Simulation summary

orthorhombic Au<sub>4</sub>RbFr<sub>3</sub> (space group No. 47) | DFT (r2SCAN) | cell parameter a: 4.290 angstrom | unit-cell edge length b: 6.072 angstrom | lattice constant c: 12.11 angstrom | crystallographic density D<sub>x</sub>: 8.123 g/cc | avg. NN distance r<sub>NN</sub>: 3.660 angstrom
tetragonal Ga<sub>2</sub>Hf<sub>3</sub> (space group No. 127), (001) biaxial strain, ε = +3% | optB88-vdW | N(E) within ~0.2 eV of E<sub>F</sub>: 0.951 states/eV per atom
orthorhombic PbBrCl (lead bromide chloride) (space group No. 65), in the CaBrCl lattice | HSE06@PBE | computed energy gap: 2.9 eV
trigonal PbCaSeO<sub>6</sub> (space group No. 149) | hybrid DFT (HSE06) | electron effective mass m*: 0.41 m₀
CoPd5 (space group C2/m) | MACE-MPA-0 (machine-learned potential) | E<sub>form</sub>: 0.0 eV atom⁻¹
cubic AlV<sub>7</sub>N<sub>2</sub> (space group No. 225) | BLYP | cell volume per atom: 13 Å³ per atom
monoclinic Ag<sub>2</sub>CaGeS<sub>3</sub>Se (space group No. 4) | PET-OMat-S (machine-learned potential) (remark: without LO-TO splitting) | highest optical phonon frequency at Γ: 368 cm-1
trigonal Sn<sub>2</sub>FeBa<sub>3</sub>O<sub>9</sub> (space group No. 164), uniaxial strain ε = -0.8% along [11-20] | DFT (r2SCAN) | cell volume per atom: 13 Å³ per atom
Cd3Mg2Te5 (space group R3m), +0.8% biaxial strain in the (0001) plane | DFT (r2SCAN) | cell parameter a: 4.649 angstrom | lattice constant c: 56.04 angstrom | crystallographic density D<sub>x</sub>: 4.862 g/cc | avg. NN distance r<sub>NN</sub>: 2.822 angstrom | minimum first-shell coordination distance d<sub>min</sub> of Te: 2.796 angstrom | longest Te bond length in the first coordination shell: 2.848 angstrom
tetragonal CaWO<sub>4</sub> (calcium wolframate) (space group No. 88), +6.75% [110]/[001] shear strain | DFT (r2SCAN) | median optical excitation energy: 8.781 eV | strain energy per atom: 6.284 meV atom⁻¹ | shear component of the stress tensor: 2.235 GPa
rhombohedral MgBaSeSO<sub>8</sub> (space group No. 146) | hybrid DFT (HSE06) | cell parameter a: 4.975 angstrom | lattice constant c: 22.63 angstrom | crystallographic density D<sub>x</sub>: 4.115 g/cc | avg. NN distance r<sub>NN</sub>: 1.710 angstrom | minimum first-shell coordination distance d<sub>min</sub> of Se: 1.634 angstrom | longest Se bond length in the first coordination shell: 1.652 angstrom
monoclinic SnGe<sub>5</sub>S<sub>2</sub>Se<sub>4</sub> (space group No. 12) | DFT-PBEsol | cell volume per atom: 22 Å³ per atom